When rhombohedral ordered Ga₀.₆₂₅Al₀.₃₇₅As [R3m, no. 160] is calculated with PBEsol, the minimum optical phonon frequency ω_min at the Γ point (imaginary modes negative) is 31.47 cm^-1, the lattice thermal conductivity at 300 K, averaged over x, y and z is 27.76 W m⁻¹ K⁻¹, the lattice thermal conductivity perpendicular to the c axis at 300 K is 31.44 W m⁻¹ K⁻¹, the c-axis lattice thermal conductivity at 300 K is 20.38 W m⁻¹ K⁻¹ and the κl,avg (300 K, no isotope scattering) is 28.07 W m⁻¹ K⁻¹.
We ran SCAN on tetragonal Na₂LiInI₄ [I4/mmm, no. 139] and found that its average volume per atom is 34.6 Å³/atom.
When triclinic SiGeN₂O [P1, no. 1] (-0.75% (001) biaxial strain) is calculated with PBEsol (remark: without LO-TO splitting), the ω_max(Γ) is 938 cm^-1.
When tetragonal La₂RuPd [P4/mmm, no. 123] is calculated with HSE06, the computed band gap is 0.00 eV.
When tetragonal SrAgO₂ [P4/mmm, no. 123] is calculated with LDA (remark: doubtful: it includes the strain energy of another functional's geometry), the formation enthalpy is -1.77 eV atom⁻¹.
We ran r2SCAN on cubic RuAu₃ [Pm3̄m, no. 221] and found that its density is 17.37 g/cm3, its average nearest-neighbor distance is 2.860 Å, its cell length a is 4.045 Å and its Au-site bond length averaged over the 12 nearest neighbours is 2.860 Å.
When rhombohedral RaSrBr₄ [R3̄m, no. 166] (+1% (0001) biaxial strain) is calculated with M08-SO, the computed band gap is 6.31 eV.
When monoclinic BaCa₂Pb₃S₆ [C2/m, no. 12] is calculated with r2SCAN+rVV10+SOC, the enthalpy of mixing ΔH_mix from the R3̄m end members CaPbS₂ and BaPbS₂ is 12.64 meV per atom.
When LiSrIrH6 [F-43m] is calculated with SevenNet-l3i5 (machine-learned potential), the formation enthalpy is -0.52 eV atom⁻¹.
When hexagonal TlBr₂I [P6₃/mmc, no. 194] is calculated with LDA, the average volume per atom is 45.4 Å³/atom.
We ran HSE06 on triclinic ordered BaAs₀.₂₅P₂.₇₅ [P1, no. 1] and found that its highest Gamma-point phonon wavenumber of the calculated cell is 477.5 cm^-1 and its enthalpy of mixing ΔH_mix from the P21/c end members BaP₃ and BaAs₃ is 1.723 meV per atom.
When trigonal ordered Mg₀.₇₅Zn₀.₂₅O [P3m1, no. 156] is calculated with PET-OMAD-S (machine-learned potential), the lattice thermal conductivity at 300 K, averaged over x, y and z is 37.08 W m⁻¹ K⁻¹, the lattice thermal conductivity perpendicular to the c axis at 300 K is 46.46 W m⁻¹ K⁻¹, the c-axis lattice thermal conductivity at 300 K is 18.31 W m⁻¹ K⁻¹ and the κl,avg (300 K, no isotope scattering) is 40.26 W m⁻¹ K⁻¹.
We ran DD-RSH-CAM on trigonal CsKPbF₆ [P3m1, no. 156] (-1% (0001) biaxial strain) and found that its computed band gap is 9.13 eV.
We ran HSE06 on LuAlO3 [R-3c] and found that its computed band gap is 6.97 eV.
We ran vdW-DF3-opt1 on rhombohedral PbGe₄SSe₄ [R3m, no. 160] (remark: doubtful: it includes the strain energy of another functional's geometry) and found that its formation enthalpy is -0.31 eV atom⁻¹.
When monoclinic Na₂AcYTeS₃ [Pm, no. 6] is calculated with r2SCAN, the average volume per atom is 27.1 Å³/atom.
We ran r2SCAN on NaSrCO3F [P-6m2] and found that its density is 2.920 g/cm3, its average nearest-neighbor distance is 1.809 Å, its cell length a is 5.196 Å, its c-axis lattice parameter is 4.613 Å and its Na-site bond length averaged over the 9 nearest neighbours is 2.911 Å.
When orthorhombic CsAg₂Cl₃ [Immm, no. 71] is calculated with r2SCAN (remark: without LO-TO splitting), the ω_max(Γ) is 221 cm^-1.
We ran SevenNet-l3i5 (machine-learned potential) on LaLu2Cu [P4mm] and found that its formation enthalpy is -0.12 eV atom⁻¹.
When rhombohedral RbYTe₂ [R3m, no. 160] is calculated with optB88-vdW, the electron band mass is 0.57 m₀.
We ran PBEsol on tetragonal Sr₂SbBr [P4/mmm, no. 123] (remark: without LO-TO splitting) and found that its ω_max(Γ) is 148 cm^-1.
When orthorhombic NiCu₃ [Pmmm, no. 47] is calculated with r2SCAN+rVV10, the density of states within about 0.2 eV of the Fermi energy is 0.503 states/eV per atom, the Fermi velocity averaged over the Fermi surface is 4.848 10⁵ m/s, the isotropically averaged Drude plasma energy is 6.146 eV, the ρ × λ (directional average) is 8.189 10⁻¹⁶ Ω m² and the E − E(I4/mmm) is -0.79 meV per atom.
When Nb6CN2 [P312] is calculated with HSE12, the average volume per atom is 13.3 Å³/atom.
When MoN [P63/mmc] (+2.4% biaxial strain in the (11-20) plane, other dimensions held) is calculated with MS-PBEl, the density of states within about 0.2 eV of the Fermi energy is 0.379 states/eV per atom, the strain energy is 29.70 meV per atom and the average in-plane normal stress (+ tensile, − compressive) is 19.32 GPa.
When cubic LuNi₄Au [F4̄3m, no. 216] is calculated with PBEsol, the average volume per atom is 13.2 Å³/atom.
We ran PBEsol on CdSn2O5 [Cmcm] (on the lattice of ZnSn2O5) and found that its computed band gap is 0.84 eV.
We ran PBEsol on tetragonal YPd₄CuGa₂ [P4/mmm, no. 123] (remark: without LO-TO splitting) and found that its ω_max(Γ) is 221 cm^-1.
When half-Heusler TiCoAs [F-43m] is calculated with PET-OMAD-S (machine-learned potential), the bulk modulus is 146 GPa.
When CaNiCN [P4/nmm] is calculated with HISS, the density of states within about 0.2 eV of the Fermi energy is 0.195 states/eV per atom.
When monoclinic InAl₂GaTeSe₃ [Cm, no. 8] is calculated with PET-OMat-S+D3(BJ) (machine-learned potential), the formation enthalpy is -0.50 eV atom⁻¹.
We ran PBEsol on CaMg2Ni2 [I4/mmm] and found that its in-plane ρλ product is 17.49 10⁻¹⁶ Ω m², its out-of-plane (c-axis) ρλ product is 8.716 10⁻¹⁶ Ω m², its ν (Hill average) is 0.320, its aggregate compressional wave velocity VP is 5.110 km/s, its S-wave velocity of the polycrystalline material is 2.631 km/s and its Debye temperature ΘD from the average sound velocity is 331.1 K.
When tetragonal Zr₂Nb [I4/mmm, no. 139] is calculated with BEEF-vdW, the density of states within about 0.2 eV of the Fermi energy is 1.735 states/eV per atom, the Fermi velocity averaged over the Fermi surface is 3.303 10⁵ m/s, the isotropically averaged Drude plasma energy is 5.679 eV, the ab-plane unscreened plasma frequency is 6.213 eV, the Drude ħω_p (c-axis component) is 4.422 eV and the ρ × λ (directional average) is 6.330 10⁻¹⁶ Ω m².